Computed values

## cubic Pt in Fm-3m, (001) surface, 9.8 Å film
DFT-HSE06 results
remark: doubtful: it includes the strain energy of another functional's geometry
surface formation energy: 2.0 J/m^2
measured: Pt (Fm-3m): mean surface energy = 2.28 J/m² (at the melting point)

## monoclinic LiYW2O8 in P2/c, neutral tungsten-on-yttrium antisite, 48-atom cell
DFT-r2SCAN results
net magnetic moment of the simulation cell (spin only): 3 Bohr magnetons

## tetragonal AgHg2InTe4 in I-42m, iodine on the tellurium site, 1 in 16
DFT (LDA) results
remark: doubtful: it includes the strain energy of another functional's geometry
substitution energy: -0.1 eV

## tetragonal Ba2LaRh in P4/nmm, (101) surface, 12.0 Å film
SOGGA results
remark: doubtful: it includes the strain energy of another functional's geometry
surface formation energy: 0.6 J/m^2

## orthorhombic Ti3Ni5 in Amm2
DFT-r2SCAN results
calculated Eg: 0.0 eV

## ZrMoCN in P3
DFT-r2SCAN results
cell parameter a: 5.349 angstrom
c: 5.905 angstrom

## orthorhombic Sr8S2Te5Se in Immm
DFT-r2SCAN results
mean atomic volume: 34 Å^3/atom

## TaV3Te8 in P-6m2, Sb substituting for Te (site 4 of 4), 1 in 24
rVV10 results
density of states N(E) averaged over approximately EF ± 0.4 eV: 0.688 states/eV per atom
spin polarization P close to the Fermi level: -3.61 %
highest spin magnetic moment among all atomic sites: 1.100 Bohr magnetons